Computed values

We ran DD-RSH-CAM on rock-salt CaO (Fm-3m) and found that its calculated DD-RSH-CAM band gap is 7.06 eV. When CaO (Fm-3m) is measured, the band gap is 7.0 eV (NaCl type, approximate value).